Simulation summary

Within PET-OMat-S (machine-learned potential), ordered Ga0.75Al0.25P0.25As0.75 (Pmm2) (-1.5% uniaxial strain along [010]) is found to have an energy relative to the unstrained cell of 1.731 meV/atom and a uniaxial stress, positive in tension of -1.636 GPa. Within HSE12, ZrPtPd2 (P4/mmm) is found to have a calculated band gap of 0.00 eV.